gaseous IrF2Cl, name: chlorodifluoroiridium
functional: B2GP-PLYP-D3(BJ)//ωB97X-D3(BJ)
remark: not checked against measurements; a ground state's spin is unsure
adiabatic ionization energy: 10.32 eV
adiabatic electron affinity: 3.11 eV
anion vertical detachment energy: 3.37 eV